compound; symmetry; functional; remark; ΔH_mix relative to CaCu2Si2N (I4/mmm) and BaCu2Si2N (I4/mmm) [meV atom⁻¹]
BaCaCu4Si4N2; Cmmm; HSE12; doubtful: the cell and its end members may not have kept one structure; 19.01